Relaxed structures from a DFT study of Zn on Ga's site at the Ga core of the 30° Shockley partial in GaSb (F-43m)

They can include metastable forms and reference structures, such as a clean host or a free molecule. Learned potentials proposed many of the starting structures, and made any amorphous part.

The defect in the dipole's cell (Ga287Sb288Zn), relaxed in r2SCAN:
576
Lattice="23.1983 -21.2788 1.0439 21.9976 21.2788 -0.9209 0 0 17.3492" pbc="T T T"
Sb 13.516 10.187 -0.395
Ga 31.075 11.063 -0.313
Sb 18.605 6.639 -0.2
Sb 26.131 6.621 -0.166
Ga 21.116 7.513 -0.165
Ga 28.627 7.5 -0.222
Sb 21.085 10.169 -0.181
Sb 28.592 10.153 -0.228
Ga 23.592 11.047 -0.175
Ga 16.044 11.056 -0.249
Sb 16.07 13.716 -0.225
Ga 26.091 14.588 -0.168
Sb 23.711 3.083 -0.078
Ga 18.673 3.985 -0.127
Ga 26.206 3.968 -0.106
Sb 23.591 13.704 -0.138
Ga 18.589 14.598 -0.149
Sb 26.119 17.244 -0.088
Sb 18.662 17.258 -0.059
Ga 21.179 18.152 -0.029
Sb 14.018 -0.48 0.15
Ga 23.832 0.43 0.052
Ga 16.462 0.452 0.059
Ga 14.036 -3.143 0.305
Ga 29.065 -3.1 0.262
Sb 34.238 -3.87 0.417
Ga 11.609 -6.827 0.502
Ga 34.218 -6.555 0.522
Sb 11.627 -4.213 0.508
Sb 9.078 -7.583 0.639
Ga 6.606 -3.13 0.771
Ga 36.803 -3.051 0.909
Sb 6.649 -0.452 0.933
Ga 4.213 0.482 1.046
Sb 44.594 -0.458 1.182
Ga 42.114 0.443 1.242
Sb 4.566 3.123 1.305
Sb 36.947 -0.398 1.405
Ga 7.121 3.993 1.373
Sb 7.18 6.654 1.478
Ga 37.318 4.057 1.628
Sb 37.355 6.695 1.666
Ga 9.717 7.506 1.69
Ga 12.258 11.104 1.749
Sb 12.36 3.047 1.83
Sb 34.836 3.211 1.828
Ga 32.363 7.563 1.802
Sb 32.341 10.202 1.828
Ga 14.866 3.979 1.948
Sb 14.811 6.639 1.86
Sb 29.889 6.631 1.937
Sb 17.312 10.174 1.932
Ga 27.341 11.035 1.949
Sb 10.367 -0.673 2.005
Ga 29.953 3.974 2.005
Sb 22.375 6.625 2.013
Ga 17.331 7.516 1.955
Ga 24.877 7.502 2.004
Sb 24.842 10.157 1.99
Ga 19.826 11.054 1.986
Sb 19.84 13.713 2.023
Sb 27.331 13.687 1.981
Ga 22.349 14.596 2.042
Sb 32.526 -0.441 2.131
Sb 19.943 3.091 2.066
Sb 27.466 3.085 2.067
Ga 22.446 3.97 2.077
Sb 22.404 17.254 2.133
Ga 24.908 18.151 2.11
Sb 25.133 -0.455 2.212
Ga 20.098 0.442 2.242
Ga 27.628 0.43 2.168
Ga 22.764 -17.267 2.349
Sb 17.609 -0.448 2.289
Ga 12.735 0.44 2.263
Sb 20.263 -18.169 2.385
Sb 22.834 -14.61 2.433
Ga 25.344 -13.724 2.442
Ga 22.831 -6.641 2.441
Sb 22.769 -3.986 2.371
Ga 17.753 -3.102 2.396
Ga 25.273 -3.108 2.375
Ga 17.849 -13.71 2.498
Sb 17.854 -11.059 2.524
Sb 25.37 -11.065 2.474
Ga 20.352 -10.177 2.476
Ga 27.886 -10.185 2.518
Sb 20.329 -7.523 2.458
Sb 27.88 -7.526 2.491
Ga 15.313 -6.662 2.538
Sb 15.272 -4.006 2.483
Sb 30.357 -3.979 2.473
Ga 32.873 -3.061 2.517
Ga 30.397 -6.639 2.57
Ga 10.336 -3.262 2.615
Sb 32.943 -11.093 2.682
Ga 12.849 -10.222 2.664
Sb 12.834 -7.579 2.695
Sb 35.479 -7.496 2.731
Ga 34.822 0.692 2.66
Ga 7.825 -6.715 2.825
Sb 7.841 -4.071 2.885
Ga 38.014 -6.652 2.976
Ga 8.11 0.455 2.993
Sb 38.065 -3.99 3.073
Ga 40.612 -3.131 3.162
Sb 3.049 -0.458 3.219
Ga 0.574 0.455 3.286
Sb 40.889 -0.474 3.402
Ga 38.418 0.387 3.51
Sb 8.432 3.071 3.528
Sb 38.54 3.081 3.739
Ga 10.998 3.888 3.922
Sb 10.995 6.578 3.892
Ga 36.112 7.558 3.853
Sb 13.517 10.183 3.947
Ga 33.631 4.164 3.988
Sb 33.591 6.773 3.982
Ga 13.515 7.505 4.003
Ga 31.093 11.053 4.022
Sb 18.6 6.628 4.139
Ga 28.637 7.513 4.112
Sb 28.598 10.166 4.107
Ga 16.041 11.061 4.087
Sb 16.059 13.727 4.118
Sb 16.151 3.092 4.16
Sb 31.212 3.085 4.159
Ga 18.667 3.972 4.215
Ga 26.208 3.967 4.23
Sb 26.142 6.623 4.169
Ga 21.111 7.508 4.173
Sb 21.087 10.165 4.156
Ga 23.594 11.048 4.162
Sb 23.604 13.707 4.197
Ga 18.582 14.597 4.194
Ga 26.107 14.594 4.168
Sb 26.16 17.254 4.246
Ga 31.285 0.402 4.311
Sb 23.715 3.086 4.256
Sb 18.64 17.257 4.294
Ga 21.157 18.15 4.314
Sb 28.811 -0.458 4.392
Sb 21.394 -0.45 4.397
Ga 16.293 0.447 4.428
Ga 23.882 0.434 4.373
Sb 23.998 -18.161 4.512
Ga 26.519 -17.26 4.525
Ga 21.508 -3.103 4.529
Sb 13.791 -0.475 4.544
Ga 19.02 -17.275 4.572
Sb 19.085 -14.616 4.649
Sb 26.596 -14.603 4.615
Ga 21.583 -13.725 4.61
Sb 21.6 -11.066 4.642
Ga 24.106 -10.183 4.638
Sb 24.09 -7.527 4.619
Ga 26.602 -6.651 4.645
Ga 19.076 -6.645 4.628
Sb 19.016 -3.991 4.562
Sb 26.546 -3.995 4.566
Ga 14.009 -3.125 4.646
Ga 29.056 -3.104 4.606
Ga 29.12 -13.722 4.68
Sb 29.158 -11.058 4.702
Ga 16.605 -10.183 4.704
Sb 16.582 -7.533 4.692
Sb 14.119 -11.087 4.8
Ga 31.685 -10.175 4.824
Sb 31.701 -7.499 4.766
Ga 11.546 -6.652 4.848
Sb 34.248 -3.88 4.764
Ga 34.225 -6.565 4.864
Sb 11.522 -3.981 4.861
Sb 9.071 -7.576 4.977
Ga 6.67 -3.143 5.102
Ga 36.82 -3.086 5.244
Sb 6.916 -0.476 5.21
Ga 34.9 0.692 5.176
Ga 4.415 0.454 5.337
Sb 44.509 -0.459 5.554
Ga 42.027 0.445 5.64
Sb 4.594 3.112 5.632
Sb 37.185 -0.467 5.701
Ga 7.136 3.984 5.692
Sb 7.192 6.648 5.803
Ga 37.345 4.054 5.922
Sb 37.365 6.693 5.998
Ga 9.724 7.504 6.021
Sb 34.875 3.192 6.079
Ga 12.257 11.104 6.088
Sb 12.321 3.028 6.187
Sb 14.798 6.622 6.204
Ga 32.356 7.57 6.186
Sb 32.34 10.208 6.187
Ga 14.847 3.955 6.293
Ga 29.944 3.978 6.307
Sb 22.377 6.625 6.348
Sb 29.882 6.635 6.277
Ga 17.321 7.506 6.29
Ga 24.879 7.501 6.337
Sb 17.309 10.166 6.264
Sb 24.841 10.156 6.327
Ga 19.825 11.046 6.321
Ga 27.34 11.031 6.288
Sb 27.325 13.682 6.326
Sb 32.749 -0.386 6.416
Sb 19.949 3.092 6.402
Sb 27.459 3.085 6.407
Ga 22.45 3.971 6.414
Sb 19.844 13.705 6.356
Ga 22.354 14.594 6.373
Ga 24.919 18.156 6.431
Ga 20.125 0.442 6.539
Sb 22.414 17.253 6.457
Sb 17.644 -0.453 6.559
Sb 25.099 -0.458 6.577
Ga 27.58 0.43 6.553
Sb 20.246 -18.168 6.73
Ga 22.753 -17.266 6.692
Sb 22.765 -3.989 6.712
Ga 17.755 -3.107 6.72
Ga 25.267 -3.111 6.713
Sb 22.828 -14.609 6.773
Ga 17.855 -13.708 6.831
Ga 25.338 -13.716 6.782
Sb 25.37 -11.058 6.811
Ga 20.352 -10.177 6.816
Sb 20.326 -7.523 6.801
Sb 27.889 -7.516 6.828
Ga 22.827 -6.644 6.782
Sb 15.275 -4.011 6.802
Sb 30.38 -3.958 6.807
Ga 12.568 0.424 6.763
Sb 17.855 -11.058 6.864
Ga 27.888 -10.177 6.859
Ga 15.32 -6.665 6.863
Ga 30.41 -6.623 6.908
Ga 32.901 -3.024 6.859
Sb 32.944 -11.096 7.02
Ga 12.849 -10.224 6.966
Sb 12.838 -7.583 6.96
Sb 35.472 -7.497 7.08
Ga 10.306 -3.258 7.14
Ga 7.818 -6.725 7.17
Ga 38.004 -6.65 7.33
Sb 7.817 -4.085 7.26
Sb 38.042 -3.987 7.437
Ga 40.584 -3.121 7.516
Sb 3.105 -0.451 7.479
Ga 7.937 0.481 7.499
Ga 0.627 0.456 7.566
Sb 10.29 -0.665 7.752
Sb 40.763 -0.454 7.802
Sb 8.393 3.093 7.885
Ga 38.27 0.472 7.966
Sb 38.509 3.135 8.093
Sb 10.984 6.585 8.234
Ga 36.11 7.562 8.186
Ga 10.976 3.9 8.272
Ga 33.647 4.001 8.304
Sb 33.627 6.66 8.308
Ga 13.509 7.508 8.341
Sb 13.516 10.184 8.286
Sb 28.592 10.154 8.446
Ga 16.044 11.053 8.42
Ga 31.075 11.064 8.362
Sb 16.07 13.712 8.45
Sb 16.17 3.09 8.496
Sb 31.18 3.111 8.487
Ga 18.673 3.985 8.549
Sb 18.605 6.639 8.476
Sb 26.131 6.621 8.51
Ga 21.116 7.513 8.51
Ga 28.626 7.501 8.453
Sb 21.085 10.169 8.496
Ga 23.591 11.047 8.5
Sb 23.591 13.704 8.538
Ga 18.589 14.597 8.523
Ga 26.091 14.588 8.507
Ga 31.417 0.466 8.568
Sb 23.71 3.083 8.597
Ga 26.205 3.968 8.57
Sb 26.119 17.244 8.588
Sb 18.661 17.256 8.618
Ga 21.178 18.151 8.641
Sb 21.341 -0.451 8.748
Sb 28.917 -0.45 8.691
Ga 23.832 0.429 8.727
Ga 16.462 0.452 8.733
Sb 24.009 -18.161 8.841
Sb 14.018 -0.48 8.825
Ga 19.014 -17.273 8.92
Ga 26.529 -17.262 8.85
Sb 26.601 -14.606 8.943
Sb 19.002 -3.987 8.902
Sb 26.551 -3.987 8.898
Ga 21.497 -3.103 8.868
Ga 29.062 -3.102 8.936
Sb 19.079 -14.613 8.99
Ga 21.579 -13.725 8.951
Ga 29.127 -13.733 9.01
Sb 21.603 -11.067 8.979
Sb 29.159 -11.066 9.037
Ga 16.593 -10.187 9.042
Ga 24.108 -10.182 8.977
Sb 16.566 -7.533 9.033
Sb 24.096 -7.525 8.955
Ga 19.061 -6.643 8.967
Ga 26.607 -6.645 8.98
Ga 14.036 -3.143 8.98
Sb 14.096 -11.066 9.136
Sb 31.695 -7.501 9.107
Sb 34.23 -3.874 9.117
Ga 31.683 -10.177 9.161
Ga 11.609 -6.827 9.177
Ga 34.216 -6.559 9.213
Sb 11.627 -4.213 9.184
Sb 9.078 -7.582 9.314
Ga 6.607 -3.13 9.446
Ga 36.794 -3.062 9.62
Sb 6.649 -0.452 9.608
Ga 4.212 0.481 9.721
Sb 44.592 -0.46 9.857
Ga 42.111 0.439 9.934
Sb 4.565 3.122 9.98
Ga 7.121 3.992 10.048
Sb 36.949 -0.41 10.11
Sb 7.179 6.653 10.153
Ga 37.317 4.051 10.302
Sb 37.354 6.691 10.338
Ga 9.716 7.506 10.365
Ga 12.256 11.111 10.425
Sb 12.36 3.048 10.505
Sb 34.835 3.202 10.505
Sb 14.811 6.64 10.536
Ga 32.363 7.562 10.475
Sb 32.341 10.202 10.501
Ga 14.866 3.98 10.623
Sb 29.889 6.631 10.611
Ga 17.329 7.522 10.629
Sb 17.309 10.181 10.608
Ga 27.341 11.036 10.623
Sb 10.366 -0.673 10.679
Sb 19.943 3.092 10.741
Sb 27.467 3.084 10.741
Ga 29.953 3.974 10.681
Sb 22.374 6.625 10.688
Ga 24.876 7.503 10.679
Sb 24.842 10.158 10.666
Ga 19.824 11.058 10.66
Sb 19.835 13.717 10.7
Sb 27.33 13.688 10.656
Ga 22.345 14.597 10.716
Sb 32.53 -0.456 10.812
Ga 27.629 0.429 10.845
Ga 22.446 3.971 10.752
Sb 22.398 17.255 10.808
Ga 24.904 18.151 10.784
Sb 25.134 -0.455 10.886
Ga 12.735 0.441 10.937
Ga 20.098 0.443 10.917
Ga 22.762 -17.269 11.024
Sb 22.769 -3.987 11.044
Ga 25.273 -3.109 11.048
Sb 17.61 -0.448 10.963
Sb 20.261 -18.171 11.063
Sb 22.833 -14.612 11.108
Ga 25.342 -13.726 11.116
Sb 25.367 -11.068 11.148
Ga 20.351 -10.177 11.15
Sb 20.329 -7.523 11.132
Ga 22.831 -6.642 11.115
Sb 30.344 -3.983 11.142
Ga 17.754 -3.102 11.071
Ga 17.848 -13.711 11.173
Sb 17.853 -11.06 11.199
Ga 27.882 -10.188 11.193
Sb 27.875 -7.53 11.165
Ga 15.314 -6.662 11.212
Ga 30.39 -6.642 11.248
Sb 15.272 -4.006 11.158
Ga 32.859 -3.082 11.23
Ga 12.85 -10.222 11.338
Ga 10.336 -3.262 11.29
Sb 32.943 -11.094 11.359
Sb 12.834 -7.579 11.369
Sb 35.481 -7.492 11.417
Ga 34.82 0.689 11.362
Ga 7.824 -6.714 11.5
Ga 38.017 -6.627 11.638
Sb 7.841 -4.071 11.56
Ga 8.11 0.456 11.668
Sb 38.04 -3.987 11.779
Ga 40.578 -3.145 11.826
Sb 3.048 -0.459 11.894
Ga 0.573 0.453 11.962
Sb 40.877 -0.484 12.081
Ga 38.41 0.391 12.23
Sb 8.432 3.071 12.203
Sb 38.542 3.087 12.414
Ga 36.113 7.558 12.526
Ga 10.998 3.889 12.597
Sb 10.995 6.58 12.567
Sb 13.517 10.188 12.622
Ga 33.631 4.165 12.66
Sb 33.592 6.774 12.655
Ga 13.515 7.51 12.678
Ga 31.094 11.053 12.696
Sb 16.151 3.093 12.835
Sb 31.213 3.085 12.833
Sb 18.598 6.632 12.814
Sb 26.142 6.623 12.844
Ga 21.11 7.511 12.848
Ga 28.637 7.514 12.786
Sb 21.084 10.168 12.831
Sb 28.598 10.166 12.782
Ga 23.592 11.05 12.837
Ga 16.038 11.077 12.763
Sb 16.048 13.742 12.794
Ga 26.105 14.594 12.843
Sb 23.716 3.086 12.931
Ga 18.666 3.976 12.89
Ga 26.209 3.967 12.905
Sb 23.601 13.709 12.872
Ga 18.571 14.607 12.869
Sb 26.156 17.254 12.92
Ga 23.883 0.434 13.048
Ga 31.29 0.402 12.987
Sb 18.623 17.266 12.968
Ga 21.143 18.149 12.988
Sb 28.814 -0.459 13.067
Sb 21.395 -0.45 13.071
Ga 16.293 0.448 13.102
Sb 23.996 -18.163 13.187
Ga 19.019 -17.27 13.248
Ga 26.517 -17.261 13.2
Sb 19.018 -3.991 13.237
Sb 26.542 -3.995 13.24
Ga 21.51 -3.103 13.204
Sb 13.791 -0.474 13.219
Sb 19.086 -14.612 13.325
Sb 26.594 -14.606 13.289
Ga 21.584 -13.723 13.285
Sb 21.6 -11.065 13.316
Ga 24.106 -10.183 13.313
Sb 24.089 -7.527 13.293
Ga 26.6 -6.651 13.32
Ga 19.077 -6.645 13.302
Ga 14.009 -3.124 13.321
Ga 29.052 -3.107 13.28
Ga 29.117 -13.725 13.354
Sb 29.154 -11.062 13.376
Ga 16.605 -10.182 13.378
Sb 16.583 -7.532 13.366
Sb 31.695 -7.507 13.439
Sb 34.265 -3.867 13.422
Sb 14.12 -11.086 13.473
Ga 31.678 -10.178 13.498
Ga 11.547 -6.652 13.523
Ga 34.202 -6.534 13.531
Sb 11.522 -3.981 13.536
Sb 9.072 -7.577 13.652
Ga 6.667 -3.143 13.776
Zn 36.795 -3.084 13.914
Sb 6.915 -0.476 13.885
Ga 34.928 0.697 13.878
Ga 4.415 0.454 14.011
Sb 44.506 -0.46 14.229
Ga 42.022 0.437 14.315
Sb 4.594 3.112 14.306
Sb 37.182 -0.498 14.394
Ga 7.136 3.984 14.367
Sb 7.192 6.648 14.477
Ga 37.346 4.059 14.596
Sb 37.365 6.697 14.672
Ga 9.724 7.507 14.695
Sb 34.874 3.202 14.755
Ga 12.256 11.12 14.759
Sb 12.321 3.029 14.862
Sb 14.798 6.624 14.878
Ga 32.357 7.57 14.859
Sb 17.306 10.173 14.939
Sb 32.34 10.208 14.861
Ga 14.847 3.957 14.968
Ga 29.945 3.979 14.98
Sb 22.377 6.626 15.022
Sb 29.883 6.635 14.951
Ga 17.32 7.511 14.966
Ga 24.879 7.502 15.011
Sb 24.841 10.156 15.001
Ga 27.34 11.031 14.963
Ga 19.822 11.051 14.996
Sb 19.839 13.71 15.028
Sb 27.325 13.682 15
Ga 22.349 14.596 15.048
Sb 32.756 -0.388 15.086
Sb 19.949 3.093 15.076
Sb 27.461 3.084 15.081
Ga 22.45 3.971 15.088
Sb 22.408 17.255 15.131
Ga 24.914 18.156 15.106
Sb 17.644 -0.453 15.234
Ga 20.125 0.443 15.213
Ga 27.581 0.429 15.225
Sb 25.099 -0.458 15.252
Sb 20.245 -18.171 15.404
Ga 22.75 -17.267 15.366
Sb 22.827 -14.61 15.448
Sb 22.766 -3.988 15.388
Ga 17.756 -3.107 15.394
Ga 25.269 -3.111 15.389
Ga 12.568 0.424 15.438
Ga 17.855 -13.704 15.506
Ga 25.337 -13.717 15.457
Sb 17.856 -11.054 15.539
Sb 25.369 -11.059 15.486
Ga 20.353 -10.175 15.491
Ga 27.887 -10.178 15.533
Sb 20.327 -7.521 15.476
Sb 27.887 -7.517 15.503
Ga 15.32 -6.665 15.537
Ga 22.829 -6.643 15.457
Sb 15.276 -4.011 15.477
Sb 30.372 -3.958 15.482
Ga 32.895 -3.035 15.493
Ga 12.85 -10.225 15.64
Sb 12.838 -7.584 15.634
Ga 30.407 -6.623 15.577
Sb 32.946 -11.093 15.692
Sb 35.477 -7.482 15.738
Ga 7.818 -6.725 15.844
Ga 10.306 -3.258 15.814
Sb 7.817 -4.085 15.933
Ga 38.007 -6.613 16.014
Sb 38.029 -3.961 16.077
Ga 40.558 -3.127 16.2
Sb 3.106 -0.452 16.154
Ga 0.628 0.455 16.238
Ga 7.937 0.481 16.173
Sb 10.29 -0.665 16.427
Sb 40.753 -0.454 16.477
Ga 38.261 0.501 16.596
Sb 8.393 3.093 16.559
Sb 38.514 3.153 16.77
Ga 10.976 3.9 16.946
Sb 10.985 6.586 16.908
Ga 36.111 7.564 16.86
Ga 33.646 4.007 16.976
Sb 33.626 6.665 16.984
Ga 13.509 7.51 17.015
Ga 31.415 0.467 17.224
Sb 16.17 3.09 17.171
Sb 31.181 3.113 17.16
Sb 21.341 -0.451 17.422
Sb 28.917 -0.449 17.365
Sb 24.009 -18.161 17.514
Ga 26.529 -17.262 17.525
Ga 21.497 -3.103 17.543
Ga 19.018 -17.265 17.592
Sb 26.601 -14.605 17.617
Ga 21.582 -13.721 17.625
Sb 24.097 -7.523 17.631
Ga 19.062 -6.642 17.642
Sb 19.002 -3.987 17.577
Sb 26.552 -3.986 17.577
Sb 19.082 -14.607 17.664
Ga 29.127 -13.732 17.684
Sb 21.604 -11.064 17.654
Sb 29.16 -11.065 17.711
Ga 16.594 -10.185 17.717
Ga 24.11 -10.18 17.652
Sb 16.566 -7.532 17.708
Ga 26.609 -6.643 17.655
Sb 14.096 -11.065 17.811
Ga 31.683 -10.175 17.832
Sb 31.697 -7.498 17.777
